Calculated properties

a mean-field microkinetic model on optB88-vdW//rev-vdW-DF2 (worse than guessing on published processes) run on Mo(CH2CHCH2)4 + O2 + NH3 thermal ALD of Mo on an Mo(110) substrate, reactants dosed in the order listed, doses: 10 Pa for 2 s then 100 Pa for 10 s then 100 Pa for 10 s, with 5 s purges (remark: this model missed its lab check; the precursor already loosens a ligand as it lands; the model has no sink for the precursor's carbon, so any that stays limits growth; saturation is unsure, as dense layers rebuild the surface; self-limited growth) finished: net Mo gain per ALD cycle at a substrate temperature of 400 °C = 0.90 atoms/nm²